Computed values

| compound | system | functional | remark | result |
|---|---|---|---|---|
| N2H4* + CH3O* -> CH3OH* + NH2NH* on Hf/N-terminated HfN (100) | - | RPBE//rev-vdW-DF2 | a lower minimum lies just before the saddle | activation barrier from the separately adsorbed reactants 0.73 eV |
| reaction NiCl2* + H* → NiCl* + HCl* on Ni-terminated δ-Ni2Si(100) (axes b < a < c) precovered with 11.5 H per nm² | in-plane cell area 1.05 nm² | r²SCAN+rVV10//rev-vdW-DF2 | the same calculation in rev-vdW-DF2 missed its lab check on clean surfaces' barriers; the layer rearranges into a higher form than its reference, and a lower one may exist; the path's real top is probably higher; only an estimate, as no saddle converged | activation barrier from the separately adsorbed reactants 0.62 eV; energy of the transition state less that on the clean surface, both relative to the gas 0.91 eV |